{"formula": "Hf2TaNi", "sg": "P4/mmm", "case": "(110) surface, 8.8 Å film", "xc": "DFT (r2SCAN)", "surface energy per unit area [J m⁻²]": 1.99}
{"formula": "Cu₅U", "sg": "F4̄3m, no. 216", "case": "neutral Cu-site vacancy (16-fold site), 24-atom supercell", "xc": "hybrid DFT (HSE06)", "remark": "doubtful: the cells may be in different spin or electronic states, so their differences needn't come from the stated change", "total spin magnetic moment of the cell [Bohr magnetons]": 10.76}
{"formula": "Mo₂Ta₅", "sg": "I4/mmm, no. 139", "case": "(001) slab, 11.4 Å thick layer", "xc": "MACE-MPA-0 (machine-learned potential)", "surface energy per unit area [J m⁻²]": 2.82}
{"formula": "Zn₇S₄Se₃", "sg": "Cm, no. 8", "case": "Zn-site Cd (site 4 of 7), 1 in every 14 substituted", "xc": "DFT (r2SCAN)", "a [Å]": 17.06, "unit-cell parameter b [Å]": 3.916, "c-axis length [Å]": 9.587, "average bond length at the dopant site (4 nearest neighbors) [Å]": 2.569, "ΔV/V (per-atom volumes) [%]": 1.765}
{"formula": "La2YGa3N6", "sg": "C2", "xc": "DFT (PBEsol)", "orientationally averaged effective hole mass (harmonic average) [m₀]": 1.551, "mixing energy relative to LaGaN₂ and YGaN₂ in the P3121 structure [meV/atom]": 2.742}
{"formula": "CoRhTi₄", "sg": "P4/mmm, no. 123", "case": "neutral Rh-site vacancy, 24-atom supercell", "xc": "DFT (PBEsol)", "remark": "doubtful", "total spin magnetic moment of the cell [Bohr magnetons]": 0.751}
{"formula": "La₂Mg", "sg": "Cmcm, no. 63", "case": "(001) slab, 14.3 Å thick layer", "xc": "HSE12s", "remark": "doubtful: the cells may differ in a second way, such as a distortion that only some of them made, so their differences needn't come from the stated change", "electron work function [eV]": 3.08}
{"formula": "Zn₂HgSeTe₂", "sg": "Pm, no. 6", "xc": "hybrid DFT (HSE06)", "calculated widest gap in the density of states around EF [eV]": 0.973, "calculated energy gap between occupied and unoccupied states [eV]": 0.973}